Simulation summary

crystal, system, method, remark, initial-state O 1s binding-energy shift (relative to its element's mean in the defect-free film) [eV], initial-state O 1s binding-energy shift (relative to the same atom without the defect) [eV]
amorphous In-Ga-Zn-O (In:Ga:Zn = 10:1:1), "O atom (bonded to 4 In; to 3 In without the defect; 3.78 Å from the defect) at interstitial H (charge +1; as a hydroxyl; nearest metals In at 2.6 Å, In at 2.6 Å, Zn at 2.7 Å, In at 2.8 Å and In at 3.3 Å)", r2SCAN, "not checked against measurements; a learned potential made the glass; without the cell's charged background, about 0.2 eV higher per unit of positive charge; with the core hole its sign may differ", -0.06, 0.20
amorphous In2O3 (a-In2O3), "O atom (bonded to 3 In; 2.79 Å from the defect) at interstitial H (charge +1; as a hydroxyl; nearest metals In at 2.7 Å, In at 2.7 Å, In at 2.7 Å, In at 3.2 Å and In at 3.8 Å)", r2SCAN, "not checked against measurements; a learned potential made the glass; the structure isn't a minimum in HSE06; without the cell's charged background, about 0.2 eV higher per unit of positive charge; with the core hole its sign may differ", 0.32, 0.15
amorphous oxide of In and Zn in the atomic ratio 1:2, "O atom (bonded to 1 In and 3 Zn; 2.99 Å from the defect) at an O vacancy (charge +2; the missing O was bonded to 2 In and 2 Zn; nearest metals Zn at 2.2 Å, In at 2.5 Å, Zn at 2.6 Å, In at 2.6 Å and Zn at 3.3 Å)", r2SCAN, "not checked against measurements; a learned potential made the glass; without the cell's charged background, about 0.2 eV higher per unit of positive charge; with the core hole its sign may differ", 0.26, 0.25
amorphous oxide of In and Ga in the atomic ratio 1:5, "O atom (bonded to 1 In and 2 Ga; 2.72 Å from the defect) at interstitial H (charge -1; as H on metal; nearest metals Ga at 1.6 Å, In at 2.3 Å, Ga at 3.0 Å, In at 3.1 Å and Ga at 3.2 Å)", r2SCAN, "not checked against measurements; a learned potential made the glass; usually not the lowest form at this charge; without the cell's charged background, about 0.2 eV higher per unit of positive charge; with the core hole its sign may differ", 0.26, -0.17
amorphous oxide of Ga and Zn in the atomic ratio 1:1, "O atom (bonded to 3 Ga; 2.76 Å from the defect) at interstitial H (charge +1; as a hydroxyl; nearest metals Zn at 2.4 Å, Ga at 2.4 Å, Zn at 2.4 Å, Ga at 2.6 Å and Zn at 3.0 Å)", r2SCAN, "not checked against measurements; a learned potential made the glass; without the cell's charged background, about 0.2 eV higher per unit of positive charge; with the core hole its sign may differ", 0.79, 0.13
amorphous In-Ga-Zn-O (In:Ga:Zn = 3:1:2), "O atom (bonded to 1 In, 1 Ga and 2 Zn; 3.97 Å from the defect) at an O vacancy with one H 3.6 Å away (charge -1; as H on metal; the missing O was bonded to 3 In and 1 Ga; the metals nearest to the vacant site are Zn at 1.5 Å, Ga at 1.6 Å, In at 2.5 Å, Zn at 2.8 Å and Zn at 3.5 Å)", r2SCAN, "not checked against measurements; a learned potential made the glass; it may ionize in a larger cell; metals trap two of the electrons, and in HSE06 such forms are almost never as stable as charge +1; without the cell's charged background, about 0.2 eV higher per unit of positive charge; with the core hole its sign may differ", -0.30, -0.10
amorphous In-Ga-Zn-O (In:Ga:Zn = 2:3:1), "O atom (bonded to 3 In and 1 Ga; 2.41 Å from the defect) at an O vacancy (charge +2; the missing O was bonded to 2 In, 1 Ga and 1 Zn; nearest metals In at 2.1 Å, Ga at 2.2 Å, In at 2.3 Å, Zn at 2.6 Å and In at 3.2 Å)", r2SCAN, "not checked against measurements; a learned potential made the glass; without the cell's charged background, about 0.2 eV higher per unit of positive charge; with the core hole its sign may differ", 0.18, 0.43
"a-InGaZnO4 (low density, 5.24 g/cc)", "O atom (bonded to 1 Ga and 2 Zn; to 1 In and 2 Zn without the defect; 2.90 Å from the defect) at an O vacancy holding two H (charge 0; as two H on metals; the missing O was bonded to 1 In, 1 Ga and 1 Zn; nearest metals Ga at 1.7 Å, Zn at 2.0 Å, In at 2.6 Å, Zn at 3.0 Å and In at 3.6 Å)", r2SCAN, not checked against measurements; a learned potential made the glass; includes a lasting rearrangement of the glass; with the core hole its sign may differ, 0.09, 0.55
amorphous In-Ga-Zn-O (In:Ga:Zn = 1:3:6), "O atom (bonded to 1 In and 3 Zn; 2.78 Å from the defect) at an O vacancy holding one H (charge +1; as H on metal; the missing O was bonded to 1 Ga and 3 Zn; nearest metals Ga at 1.8 Å, Zn at 2.0 Å, Zn at 2.3 Å, Zn at 2.8 Å and Ga at 3.4 Å)", r2SCAN, "not checked against measurements; a learned potential made the glass; without the cell's charged background, about 0.2 eV higher per unit of positive charge; with the core hole its sign may differ", 0.35, 0.04
amorphous oxide of Ga and Zn in the atomic ratio 1:5, "O atom (bonded to 1 Ga and 3 Zn; 2.82 Å from the defect) at an O vacancy holding one H (charge +1; as H on metal; the missing O was bonded to 2 Ga and 1 Zn; nearest metals Ga at 1.7 Å, Zn at 2.0 Å, Ga at 2.9 Å, Zn at 3.1 Å and Ga at 3.4 Å)", r2SCAN, "not checked against measurements; a learned potential made the glass; without the cell's charged background, about 0.2 eV higher per unit of positive charge; with the core hole its sign may differ", 0.60, 0.00
amorphous In-Ga-Zn oxide (In:Ga:Zn = 1:4:1), "O atom (bonded to 3 Ga; 2.29 Å from the defect) at an O vacancy (charge 0; the missing O was bonded to 1 In and 3 Ga; nearest metals Ga at 1.5 Å, Ga at 2.0 Å, Ga at 2.4 Å, In at 2.5 Å and Ga at 3.2 Å)", r2SCAN, not checked against measurements; a learned potential made the glass; with the core hole its sign may differ, -0.07, 0.43
amorphous In-Zn oxide (In:Zn = 1:3), "O atom (bonded to 4 Zn; 2.95 Å from the defect) at interstitial H (charge +1; as a hydroxyl; nearest metals Zn at 2.4 Å, Zn at 2.5 Å, Zn at 2.7 Å, In at 2.8 Å and Zn at 3.0 Å)", r2SCAN, "not checked against measurements; a learned potential made the glass; without the cell's charged background, about 0.2 eV higher per unit of positive charge; with the core hole its sign may differ", 0.70, 0.10
amorphous In-Ga-Zn-O (In:Ga:Zn = 2:1:3), "O atom (bonded to 1 In, 2 Ga and 1 Zn; 2.96 Å from the defect) at an O vacancy holding one H (charge -1; as H on metal; the missing O was bonded to 3 In; nearest metals In at 2.1 Å, In at 2.6 Å, In at 2.6 Å, Ga at 2.6 Å and Ga at 3.1 Å)", r2SCAN, "not checked against measurements; a learned potential made the glass; the structure isn't a minimum in HSE06; it may ionize in a larger cell; metals trap two of the electrons, and in HSE06 such forms are almost never as stable as charge +1; without the cell's charged background, about 0.2 eV higher per unit of positive charge; with the core hole its sign may differ", 0.20, -0.10
amorphous In-Ga-Zn-O (In:Ga:Zn = 2:1:2), "O atom (bonded to 1 In and 3 Zn; 3.34 Å from the defect) at an O vacancy holding one H (charge -1; as H on metal; the missing O was bonded to 1 Ga and 3 Zn; nearest metals Zn at 1.7 Å, Ga at 2.1 Å, Zn at 2.5 Å, Zn at 2.8 Å and In at 2.8 Å)", r2SCAN, "not checked against measurements; a learned potential made the glass; it may ionize in a larger cell; metals trap two of the electrons, and in HSE06 such forms are almost never as stable as charge +1; without the cell's charged background, about 0.2 eV higher per unit of positive charge; with the core hole its sign may differ", 0.20, 0.03
amorphous Ga2O3 (a-Ga2O3), "O atom (bonded to 3 Ga; to 4 Ga without the defect; 3.42 Å from the defect) at interstitial H (charge +1; as a hydroxyl; nearest metals Ga at 2.5 Å, Ga at 2.5 Å, Ga at 2.7 Å, Ga at 2.9 Å and Ga at 3.1 Å)", r2SCAN, "not checked against measurements; a learned potential made the glass; without the cell's charged background, about 0.2 eV higher per unit of positive charge; with the core hole its sign may differ", 0.51, 0.39
amorphous oxide of Ga and Zn in the atomic ratio 1:2, "O atom (bonded to 2 Ga and 2 Zn; 3.69 Å from the defect) at an O vacancy holding one H (charge -1; as H on metal; the missing O was bonded to 1 Ga and 2 Zn; nearest metals Zn at 1.4 Å, Ga at 1.6 Å, Zn at 2.3 Å, Zn at 3.2 Å and Zn at 3.3 Å)", r2SCAN, "not checked against measurements; a learned potential made the glass; metals trap two of the electrons, and in HSE06 such forms are almost never as stable as charge +1; without the cell's charged background, about 0.2 eV higher per unit of positive charge; with the core hole its sign may differ", 0.21, -0.01
amorphous In-Ga-Zn-O (In:Ga:Zn = 3:2:1), "O atom (bonded to 2 In and 2 Zn; 3.79 Å from the defect) at an O vacancy (charge 0; the missing O was bonded to 2 In, 1 Ga and 1 Zn; nearest metals Ga at 1.5 Å, In at 2.1 Å, In at 2.6 Å, Zn at 2.9 Å and Zn at 3.0 Å)", r2SCAN, not checked against measurements; a learned potential made the glass; with the core hole its sign may differ, -0.33, -0.01
amorphous In-Ga-Zn oxide (In:Ga:Zn = 3:1:1), "O atom (bonded to 3 In and 1 Zn; 3.97 Å from the defect) at an O vacancy holding one H (charge +1; as H on metal; the missing O was bonded to 3 In; nearest metals In at 2.0 Å, In at 2.1 Å, In at 2.3 Å, Zn at 2.8 Å and Ga at 3.3 Å)", r2SCAN, "not checked against measurements; a learned potential made the glass; includes a lasting rearrangement of the glass; without the cell's charged background, about 0.2 eV higher per unit of positive charge; with the core hole its sign may differ", 0.05, -0.20
amorphous In-Zn oxide (In:Zn = 2:1), "O atom (bonded to 4 In; 3.19 Å from the defect) at an O vacancy with one H 3.1 Å away (charge -1; as H on metal; the missing O was bonded to 3 In; the metals nearest to the vacant site are In at 1.5 Å, In at 2.1 Å, In at 2.4 Å, Zn at 2.4 Å and In at 3.6 Å)", r2SCAN, "not checked against measurements; a learned potential made the glass; it may ionize in a larger cell; metals trap two of the electrons, and in HSE06 such forms are almost never as stable as charge +1; includes a lasting rearrangement of the glass; without the cell's charged background, about 0.2 eV higher per unit of positive charge; with the core hole its sign may differ", 0.82, 0.09
amorphous Ga-Zn oxide (Ga:Zn = 2:1), "O atom (bonded to 1 Ga and 2 Zn; 2.58 Å from the defect) at an O vacancy holding two H (charge 0; as two H on metals; the missing O was bonded to 3 Ga; nearest metals Ga at 1.8 Å, Ga at 2.1 Å, Ga at 2.2 Å, Zn at 3.4 Å and Ga at 3.5 Å)", r2SCAN, not checked against measurements; a learned potential made the glass; with the core hole its sign may differ, -0.42, 0.00
amorphous In-Ga-Zn oxide (In:Ga:Zn = 4:1:1), "O atom (bonded to 3 In and 1 Zn; 3.43 Å from the defect) at an O vacancy holding one H (charge +1; as H on metal; the missing O was bonded to 3 In; nearest metals In at 2.1 Å, In at 2.2 Å, In at 2.2 Å, In at 3.0 Å and In at 3.5 Å)", r2SCAN, "not checked against measurements; a learned potential made the glass; without the cell's charged background, about 0.2 eV higher per unit of positive charge; with the core hole its sign may differ", 0.34, 0.18
amorphous oxide of In and Ga in the atomic ratio 2:1, "O atom (bonded to 3 In and 1 Ga; to 2 In and 1 Ga without the defect; 2.41 Å from the defect) at an O vacancy (charge +2; the missing O was bonded to 2 In and 2 Ga; nearest metals In at 1.8 Å, Ga at 2.1 Å, In at 2.2 Å, Ga at 2.6 Å and Ga at 3.4 Å)", r2SCAN, "not checked against measurements; a learned potential made the glass; includes a lasting rearrangement of the glass; without the cell's charged background, about 0.2 eV higher per unit of positive charge; with the core hole its sign may differ", 0.16, 0.36
amorphous In-Ga-Zn-O (In:Ga:Zn = 1:1:4), "O atom (bonded to 1 In and 3 Zn; 3.51 Å from the defect) at an O vacancy (charge +2; the missing O was bonded to 4 Zn; nearest metals Zn at 1.9 Å, Zn at 2.0 Å, Zn at 2.2 Å, Zn at 2.5 Å and Zn at 3.4 Å)", r2SCAN, "not checked against measurements; a learned potential made the glass; includes a lasting rearrangement of the glass; without the cell's charged background, about 0.2 eV higher per unit of positive charge; with the core hole its sign may differ", 0.20, 0.28
amorphous oxide of In and Ga in the atomic ratio 1:2, "O atom (bonded to 1 In and 2 Ga; 2.99 Å from the defect) at an O vacancy holding one H (charge -1; as H on metal; the missing O was bonded to 1 In and 2 Ga; nearest metals Ga at 1.7 Å, Ga at 1.9 Å, In at 2.2 Å, In at 3.2 Å and Ga at 3.5 Å)", r2SCAN, "not checked against measurements; a learned potential made the glass; the structure isn't a minimum in HSE06; metals trap two of the electrons, and in HSE06 such forms are almost never as stable as charge +1; without the cell's charged background, about 0.2 eV higher per unit of positive charge; with the core hole its sign may differ", -0.55, -0.03
amorphous oxide of In and Ga in the atomic ratio 1:1, "O atom (bonded to 4 In; 3.15 Å from the defect) at an O vacancy (charge 0; the missing O was bonded to 2 In and 1 Ga; nearest metals Ga at 1.6 Å, In at 2.0 Å, In at 2.3 Å, In at 3.6 Å and In at 3.7 Å)", r2SCAN, not checked against measurements; a learned potential made the glass; with the core hole its sign may differ, 0.54, 0.10
amorphous oxide of In and Ga in the atomic ratio 3:1, "O atom (neighbours In at 2.08 Å (which has 6 O), In at 2.09 Å (6 O), In at 2.19 Å (6 O); 2.63 Å from the defect) at interstitial H (charge -1; as H on metal; nearest metals In at 1.8 Å, Ga at 2.1 Å, In at 2.7 Å, In at 2.9 Å and In at 3.3 Å)", r2SCAN, "not checked against measurements; a learned potential made the glass; usually not the lowest form at this charge; without the cell's charged background, about 0.2 eV higher per unit of positive charge; with the core hole its sign may differ", -0.85, -0.46
amorphous Ga-Zn oxide (Ga:Zn = 5:1), "O atom (bonded to 2 Ga and 1 Zn; 3.16 Å from the defect) at an O vacancy holding one H (charge +1; as H on metal; the missing O was bonded to 3 Ga; nearest metals Ga at 1.8 Å, Ga at 2.1 Å, Ga at 2.9 Å, Ga at 3.1 Å and Ga at 3.7 Å)", r2SCAN, "not checked against measurements; a learned potential made the glass; includes a lasting rearrangement of the glass; without the cell's charged background, about 0.2 eV higher per unit of positive charge; with the core hole its sign may differ", -0.28, -0.09